pristine InP(110), surface In atom (bonded to 3 P, and to N of the adsorbate; 0.1 Å below the adsorbate-free surface's top heavy atom) beside the adsorbed product of the step Ti(NMe2)4 → Ti(NMe2)3* + NMe2*, coverage 0.68 per nm²
functional: PBEsol ΔSCF on r2SCAN+rVV10 geometries
remark: its lab check passed, but had no case like this; its calibration, in a metal, may not carry over; the product may have lower forms
In 3d5/2 core-level binding energy (CLBE, from the surface's pre-adsorption vacuum level, aligned to one measured peak): 448.85 eV